AsGa (300 K, relaxation-time approximation) was studied in r²SCAN + Boltzmann transport (3- and 4-phonon and isotope scattering), where its phonon mean free path Λ corresponding to a normalized cumulative thermal conductivity of 10% equals 25 nm, its phonon mean free path Λ corresponding to a normalized cumulative thermal conductivity of 50% equals 180 nm and its phonon mean free path Λ corresponding to a normalized cumulative thermal conductivity of 90% equals 1800 nm.
Within PBEsol (partly with r²SCAN force constants) + Boltzmann transport (3- and 4-phonon and isotope scattering), zinc-blende GeSi (space group F-43m) (ordered model, 300 K, relaxation-time approximation) (remark: the real, disordered material conducts heat much less well) is found to have a phonon mean free path Λ corresponding to a normalized cumulative thermal conductivity of 10% of 63 nm, a phonon mean free path Λ corresponding to a normalized cumulative thermal conductivity of 50% of 870 nm and a phonon mean free path Λ corresponding to a normalized cumulative thermal conductivity of 90% of 5700 nm.
cubic BAs (space group F-43m) (300 K, relaxation-time approximation) was studied in HSE06 (partly with r²SCAN force constants) + Boltzmann transport (3- and 4-phonon and isotope scattering), where its phonon mean free path Λ corresponding to a normalized cumulative thermal conductivity of 10% equals 510 nm, its phonon mean free path Λ corresponding to a normalized cumulative thermal conductivity of 50% equals 980 nm and its phonon mean free path Λ corresponding to a normalized cumulative thermal conductivity of 90% equals 1700 nm.
α-Al2O3 (space group R-3c) (300 K, relaxation-time approximation) was studied in HSE06 (partly with r²SCAN force constants) + Boltzmann transport (3- and 4-phonon and isotope scattering), where its phonon mean free path Λ corresponding to a normalized cumulative thermal conductivity of 10% equals 6.1 nm, its phonon mean free path Λ corresponding to a normalized cumulative thermal conductivity of 50% equals 51 nm and its phonon mean free path Λ corresponding to a normalized cumulative thermal conductivity of 90% equals 630 nm.
Within r²SCAN + Boltzmann transport (3- and 4-phonon and isotope scattering), zinc blende BN (300 K, relaxation-time approximation) is found to have a phonon mean free path Λ corresponding to a normalized cumulative thermal conductivity of 10% of 74 nm, a phonon mean free path Λ corresponding to a normalized cumulative thermal conductivity of 50% of 280 nm and a phonon mean free path Λ corresponding to a normalized cumulative thermal conductivity of 90% of 6200 nm.